Calculated properties

DFT-HSE06 gives BiAsOS2 (Ima2, No. 46) a calculated smallest direct gap of 1.493 eV and a hole mass (harmonic mean over directions) of 0.564 m_e.